| formula | theory | result |
|---|---|---|
| Ge–VO–Y complex (threefold O site) in ZrO2 at Δμ(O) = −3 eV | Our DFT code (r²SCAN, Freysoldt) | optical trap depth of the first electron 3.02 eV; effective Hubbard U of the defect -0.492 eV; BE 1.25 eV |
| threefold-coordinated oxygen vacancy adjacent to Mg in polar HfO2 at Δμ(O) = −3.9 eV | VASP (PBEsol, Makov-Payne) | optical trap depth of the first electron 2.10 eV; BE 1.67 eV |